| crystal | theory | remark | reaction energy (each species adsorbed separately) [eV] |
|---|---|---|---|
| elementary step AlCl₂I* → AlClI* + Cl* on the Al/Cu-terminated θ-CuAl₂(101) surface | rev-vdW-DF2 | this method puts whole depositions too far uphill | 0.01 |